GGA-PBE gives FeCoNi [#156] a V/N of 11.2 Å³/atom.